Simulation summary

Calculations on a (100)-oriented surface of barium zincate (BaZnO₂) (space group Pnma, No. 62) (6.0 Å thick film) with PBEsol+D3(BJ) yield an electron affinity (EA) of 0.65 eV.

Calculations on a sheet of Sb2AsS2 (space group C2/m) (2 layers) with HISS+SOC (remark: doubtful: this k-mesh is coarse for a metal) yield an electron affinity (EA) of 3.48 eV.

With GGA-PBEsol, we obtain for a (010)-oriented surface of CuAlSTe (space group Cc, No. 9) (15.9 Å thick film) an electron affinity (EA) of 4.37 eV.

With MGGAC, we obtain for a 2D form of RhTeBr (space group P3m1, No. 156) (1 ML) (remark: doubtful) an electron affinity (EA) of 4.16 eV.